Simulation summary

- yttrium aluminum silicide YAlSi (#63): r2SCAN meta-GGA formation energy -0.67 eV per atom
- CsTi18Ru2Bi8O (P-3m1): r²SCAN+rVV10 volume 21.0 Å³ per atom
- Mn5SiB2 (#140), (0 0 1) slab, slab: large: RPBE adsorption energy of H by RPBE -0.42 eV, adsorption energy of N by RPBE -1.47 eV, adsorption energy of H less that of N by RPBE 1.05 eV
- Co2SiP (#14): r2SCAN meta-GGA bulk modulus 211 GPa
- sodium zirconium bismuth nitride NaZr27Bi18N18 (#156): r2SCAN meta-GGA formation energy -1.17 eV per atom
- calcium cobalt oxide Ca3CoO4 (#217): r2SCAN meta-GGA (remark: the magnetic order is undecided) net magnetic moment 0.38 μB per atom
- intermetallic Mg2Cu (#70), (0 1 2) slab: r2SCAN meta-GGA surface energy 1.05 J/m²
- intermetallic IrPt2Al2 (#139): r2SCAN meta-GGA shear modulus 68 GPa, Young's modulus 185 GPa
- CrSn6Ge6Te13 (#1), (0 1 0) slab: r2SCAN meta-GGA surface energy 0.24 J/m²
- KCu5S3 (Cmcm): HSE06 hybrid DFT calculated band gap 0.98 eV
- yttrium tungsten molybdenum oxide Y5W4Mo2O26 (#1): r²SCAN+U volume 14.6 Å³ per atom
- LiAgHgGeSe4 (#82): HSE06 with spin-orbit coupling excess of the least direct gap over the band gap by HSE06 with spin-orbit coupling 0.00 eV, narrowing of HSE06's band gap by spin-orbit coupling 0.11 eV
- titanium mercury lead boride Ti5HgPbB8 (#156): r2SCAN meta-GGA net magnetic moment 0.00 μB per atom
- Ba8BiZn4W3O24 (Pm-3m): r2SCAN meta-GGA formation energy -2.51 eV per atom
- Na8Au2Te5Cl30 (#2): G0W0 with spin-orbit coupling calculated band gap 3.61 eV
- CoSbS3 (#148): r2SCAN meta-GGA shear modulus 18 GPa, Young's modulus 45 GPa
- Ca2BiO2(AsO4) (Cmc21): HSE06 hybrid DFT calculated band gap 4.53 eV
- manganese platinum boride Mn8Pt7B (#139): r2SCAN meta-GGA formation energy -0.52 eV per atom
- Ni21Cd5In9Sb7 (P-6): r2SCAN meta-GGA volume 17.0 Å³ per atom
- Ag2Ge13O24 (#10): HSE06 hybrid DFT calculated band gap 0.00 eV
- Fe7Sn (Im-3m): r2SCAN meta-GGA volume 12.8 Å³ per atom
- Cr6Sb8O25 (#2): r²SCAN+U largest atomic moment 2.44 μB, magnetisation 0.00 T, lead of parallel spins over the best other order -4 meV per magnetic atom
- magnesium titanium tin oxide Mg2TiSnO6 (#146): HSE06 hybrid DFT calculated band gap 4.91 eV
- inverse spinel CuGa2O4 (#74), (1 0 0) slab: r²SCAN+U+rVV10 (remark: may be polar) surface energy 2.36 J/m²
- CsGaSe2 (C2/c), (130) surface: r2SCAN meta-GGA surface energy 0.16 J/m²
- PbZn8Sn3O16 (P2): r²SCAN+rVV10 formation energy -1.68 eV per atom
- scandium telluride Sc2Te3 (#11): r²SCAN+rVV10 bulk modulus 35 GPa
- ordered MoTe1.5Se0.5 (#194): the study of doping limits (r²SCAN+rVV10, against HSE06's band edges) n-type doping limit below the conduction-band bottom -0.94 eV
- yttrium nickel germanide YNi4Ge (#180), (10-10) slab: RPBE (remark: on the Y3Ni2Ge side of (10−10), nearest to Ni) barrier to splitting gaseous N2 in RPBE 0.31 eV, barrier to splitting adsorbed N2 in RPBE 1.44 eV, transition-state energy for splitting N2 in RPBE 0.31 eV, energy of N2's fragments side by side in RPBE -0.44 eV
- sodium titanium antimonide Na8TiSb4 (#227), interstitial H atom: r²SCAN, against HSE06's band edges defect's donor level, below the conduction-band bottom 1.12 eV, defect's acceptor level, above the valence-band top 0.53 eV, defect's deepest level, from the nearer band edge 0.53 eV, formation energy of interstitial H⁺ at the valence-band top, from H2 gas 0.91 eV
- Cu2MgGeSe4 (#82): HSE06 hybrid DFT calculated band gap 1.30 eV
- TlBa2ReO6 (I4/m): HSE06 hybrid DFT calculated band gap 1.74 eV